Computed values

| compound | symmetry | case | theory | result |
|---|---|---|---|---|
| La6GeBi2Te3 | C2/m | - | r2SCAN+rVV10 | centroid of the occupied Te 5s PDOS (E_F = 0) -11.97 eV; Te 5p orbital occupancy per atom 4.4; centroid of the occupied Te 5p PDOS (E_F = 0) -3.73 eV |
| LiCuZrS3 | P21/m | - | DFT (r2SCAN) | magnitude of C_Q(Cu) 9.31 MHz; max. NQR freq. (Cu) 5.35 MHz; electric field gradient V_zz at Zr -7.52 ×10²¹ V/m²; (V_xx − V_yy)/V_zz at the Zr site 0.98; magnitude of C_Q(Zr) 32.0 MHz; max. NQR freq. (Zr) 8.49 MHz |
| cesium fluorosulfonate (CsSO₃F) | P2₁/c | - | DFT (r2SCAN) | electric field gradient V_zz at Cs 1.62 ×10²¹ V/m²; (V_xx − V_yy)/V_zz at the Cs site 0.78; magnitude of C_Q(Cs) 0.134 MHz; max. NQR freq. (Cs) 0.027 MHz; electric field gradient V_zz at S 10.2 ×10²¹ V/m²; (V_xx − V_yy)/V_zz at the S site 0.03 |
| Cr₂SeSCl₂ | Pmm2 | - | r2SCAN+rVV10 | electric field gradient V_zz at Se -4.57 ×10²¹ V/m²; (V_xx − V_yy)/V_zz at the Se site 0.90; electric field gradient V_zz at S 3.01 ×10²¹ V/m²; (V_xx − V_yy)/V_zz at the S site 0.85; magnitude of C_Q(S) 5.04 MHz; max. NQR freq. (S) 2.81 MHz |
| BeSc₆Br₁₀ | P1̄ | - | r2SCAN+rVV10 shifted to the HSE06 gap | long-wavelength index of refraction 3.64; high-frequency relative permittivity 13.2; optical constant n at 589 nm 1.69; optical anisotropy Δn in the long-wavelength limit 1.216; 589 nm birefringence 0.274; optical absorption edge at 1 μm⁻¹ (direct transitions only) 0.61 eV |
| CaRuIrGa₂ | P4/nmm | - | DFT (r2SCAN) | Ru-site μ_spin magnitude (incl. SOC) 1.03 μ_B; net μ_spin (SOC) 1.03 μB per formula unit |
| NiTa2O6 | P321 | - | r2SCAN+U | Ni-site μ_spin magnitude (incl. SOC) 1.69 μ_B; net μ_spin (SOC) 0.67 μB per formula unit |
| AuTc(PO₄)₂ | P1̄ | - | hybrid DFT (HSE06) | calculated E_g 1.96 eV |
| Ca₆Pt₂N | P2₁/c | - | DFT (r2SCAN) | bulk modulus 42 GPa |
| Na2CaMnAl2(PO4)2(OH)2F4 | P-1 | - | r2SCAN+U | mean Mn spin moment together with the spin it induces in its surroundings 5 μ_B |
| Rb2HfF6 | P-3m1 | - | DFT (r2SCAN) | E_f -3.70 eV/atom |
| Cu2(AsO4)Cl | P21/m | - | DFT (r2SCAN) | dE_g/dP -70.1 meV/GPa; calculated band gap volume deformation potential 4.37 eV; calculated volume deformation potential of the minimum direct band gap 4.26 eV; d(log moment)/d(log volume) 0.16; hydrostatic bulk modulus 62.3 GPa |
| CaScNi2Al4 | Amm2 | - | DFT (r2SCAN) | average atomic basin volume of calcium from Bader analysis 12.9 Å3; average atomic basin volume of scandium from Bader analysis 12.4 Å3; average atomic basin volume of nickel from Bader analysis 27.3 Å3; average atomic basin volume of aluminum from Bader analysis 13.9 Å3 |
| C₉H₁₂N₂O₅ | P2₁ | - | r2SCAN with spin–orbit coupling | spin-orbit-induced spin splitting in the valence band 1 meV; spin splitting of the conduction band 0.00 meV |
| Ba₈NiAu₃ | C222 | - | DFT (r2SCAN) | nearest-neighbour Ba–Ni distance 3.09 Å; nearest-neighbour Ba–Au distance 3.26 Å |
| Na₃Mn₂Cl₈ | C2/m | - | hybrid DFT (HSE06) | calculated E_g 0.00 eV |
| Ti₂V₂W₃ | R3̄m | - | DFT (r2SCAN) | average atomic basin volume of titanium from Bader analysis 10.3 Å3; average atomic basin volume of vanadium from Bader analysis 12.1 Å3; average atomic basin volume of tungsten from Bader analysis 21.0 Å3 |
| Tl₄La₃NpS₈ | R3̄m | - | r2SCAN+rVV10 | magnetic moment per atom 0.00 Bohr magnetons per atom |
| CaRu2Ga2B | P4/mmm | - | DFT (r2SCAN) | electric field gradient V_zz at B 1.82 ×10²¹ V/m²; (V_xx − V_yy)/V_zz at the B site 0.00; magnitude of C_Q(B) 1.79 MHz; max. NQR freq. (B) 0.893 MHz |
| Tl₃Mo₁₀O₃₀ | C2/m | - | r2SCAN+U | density of states at the Fermi level with spin-orbit coupling 0.013 per eV per atom |
| Hf4RhCu3 | Pmmm | - | DFT (r2SCAN) | partial DOS of Hf 5d states at E_F per eV and Hf atom 1.16; partial DOS of Rh 4d states at E_F per eV and Rh atom 0.32; partial DOS of Cu 3d states at E_F per eV and Cu atom 0.20 |
| gadolinium oxycarbodiimide (Gd₂O₂(CN₂)) | P6₃/mmc | - | DFT (r2SCAN) | E_f -2.31 eV/atom |
| Tl₅PaS₅ | C2/m | - | r2SCAN+rVV10 | calculated direct gap E_g,dir with spin-orbit coupling included 1.40 eV |
| C₁₆H₁₂N₂S₄ | P1̄ | - | r2SCAN with spin–orbit coupling | spin-orbit-induced spin splitting in the valence band 0.00 meV; valence-band spin-splitting coefficient α 0.00 eV Å; spin splitting of the conduction band 0.00 meV; spin-splitting strength α in the conduction band 0.00 eV Å |
| PuSi2 | P6/mmm | - | DFT (r2SCAN) | bulk modulus 100 GPa |
| Y₂RuPdAl₄ | Amm2 | - | DFT (r2SCAN) | Al 3p orbital occupancy per atom 2.2; centroid of the occupied Al 3p PDOS (E_F = 0) -2.80 eV |
| RbPmTe₂ | R3̄m | - | r2SCAN+rVV10 | m_e* in the ab plane 0.42 m_e; conduction-band effective mass along c 0.72 m_e |
| Gd₃ONSe₂ | C2/m | 155Gd Mössbauer resonance | DFT (r2SCAN) | site-averaged isomer shift δ_IS (rel. to SmPd₃ source) 0.50 mm/s |
| BiAuBr6 | P-1 | - | r2SCAN+rVV10 | hole effective mass at 5° from the c axis 2.7 m_e; hole effective mass at 13° from the b axis 4.2 m_e; hole effective mass at 6 degrees from the direction perpendicular to the bc plane 7.5 m_e |
| NbRuGe | P6̄2m | - | DFT (r2SCAN) | unscreened Drude ħω_p 2.80 eV; minimum unscreened plasma energy over polarizations 2.02 eV; ħω of the lowest plasmon 7.86 eV; fraction of incident sunlight absorbed by an opaque specimen 41 %; VLT (10 nm film) 13 %; width of the hyperbolic region 0.00 eV |
| Sm₂Cu(SO₄)₂(TeO₃)₂ | P1̄ | - | DFT (r2SCAN) | effective mass of conduction electrons along a direction inclined 14° to the reciprocal lattice vector a* 40 m_e |
| YRhIn₄Ga | P4/mmm | - | DFT (r2SCAN) | ratio of absorption cross-section to particle volume for a small sphere suspended in water at wavelengths of 400 to 700 nm 15 μm²/μm³; ratio of absorption cross-section to particle volume for a small sphere suspended in water at wavelengths of 700 to 1350 nm 4.6 μm²/μm³ |